Simulation summary

| Crystal | System | Theory | Remark | Result |
|---|---|---|---|---|
| near-interface In_Hf in an a-HfO2/a-In3GaZn2O8 stack | a-HfO2 side, 0.7 Å from interface 2, site with 8 O nearest neighbors | TASK | one site in one model; one charge is only metastable; the glass itself may hold the carrier; the same calculation in HSE06 missed its lab check | E(0/-1) − EV, with EV of amorphous In3GaZn2O8 -0.15 eV |
| N on O's site near the interface of amorphous Al2O3 on amorphous In3GaZn2O8 | 0.1 Å into the amorphous In3GaZn2O8 from interface 1 | HISS | one site in one model; includes a wider rearrangement of the stack; an unsure charge correction; its depth differs with its charge; the same calculation in HSE06 missed its lab check | E(+5/+4) − EV, with EV of amorphous In3GaZn2O8 1.48 eV |